Calculated properties

DFT (LDA) run on Al2Ga2As3Sb (space group #5) finished: lowest optical phonon frequency at Γ (imaginary shown as negative) = 74.70 1/cm
DFT-HSE06 run on InGaBAlP4 (space group #6) finished: lowest optical phonon frequency at Γ (imaginary shown as negative) = 68.33 1/cm
DFT-PBEsol run on CuNiMg4 (space group #97) finished: lowest optical phonon frequency at Γ (imaginary shown as negative) = 108.5 1/cm
DFT-PBEsol run on Cd2Be2Se3S (space group #8) finished: lowest optical phonon frequency at Γ (imaginary shown as negative) = 38.31 1/cm, mean clamped-ion dielectric constant = 6.793, direction-averaged n(0) = 2.606
r2SCAN+D3(BJ) run on Pt2TaS3Se3 (space group #156), ε_[1-100] = -1.6%, uniaxial finished: lowest optical phonon frequency at Γ (imaginary shown as negative) = 20.91 1/cm
DFT-PBEsol run on Cd3Se2Te (space group #156), +3% isotropic strain within the (0001) plane finished: lowest optical phonon frequency at Γ (imaginary shown as negative) = 19.87 1/cm
PET-MAD-S 1.6 (machine-learned potential) run on Sn3PdAu4 (space group #25) finished: lowest optical phonon frequency at Γ (imaginary shown as negative) = 31.77 1/cm
SevenNet-l3i5 (machine-learned potential) run on Sc2Pd3Pt (space group R-3m), on the lattice of Sc2Co3Pt finished: lowest optical phonon frequency at Γ (imaginary shown as negative) = -85.97 1/cm
DFT-r2SCAN run on ordered GaP0.75As0.25 (space group #215) finished: lowest optical phonon frequency at Γ (imaginary shown as negative) = 101.6 1/cm, isotropic average of the lattice thermal conductivity tensor at 300 K = 50.61 W/mK, Tr(κ_L)/3 at 300 K with zero isotopic mass variance = 52.74 W/mK
DFT-PBEsol run on ordered InP0.75As0.25 (space group #156), uniaxially strained by +2.4% along [0001], zero transverse strain finished: lowest optical phonon frequency at Γ (imaginary shown as negative) = 39.44 1/cm
DFT-r2SCAN run on Sn5GeSi3C (space group Cm), at 1 GPa finished: lowest optical phonon frequency at Γ (imaginary shown as negative) = 54.25 1/cm
PET-MAD-S 1.6 (machine-learned potential) run on In2WZr3C2 (space group #156) finished: lowest optical phonon frequency at Γ (imaginary shown as negative) = 56.41 1/cm